Computed values

| formula | symmetry | theory | calculated minimum vertical band gap [eV] |
|---|---|---|---|
| Rb4NaH5 | R-3m | r2SCAN | 3.375 |
| LaSO | Cmce | SCAN | 2.412 |